Simulation summary

Task: estimate the HSE06@PBE result for a sheet of SnGeSb4Te8 in Cm (1 layer thick) (remark: doubtful).
Answer: electron affinity 4.55 eV

Task: estimate the PBE+U result for antiferrodistortive TiSrO3(100) (8.3 Å thick film).
Answer: electron affinity 3.04 eV
In the lab, TiSrO3 (Pm-3m) shows an electron affinity of 3.9 eV.

Q: What does r2SCAN give for a sheet of WSeS (remark: doubtful)?
A: The electron affinity is 3.95 eV.

Q: What does LDA give for chalcopyrite MgSiN2(110) (8.2 Å thick film)?
A: The electron affinity is 2.95 eV.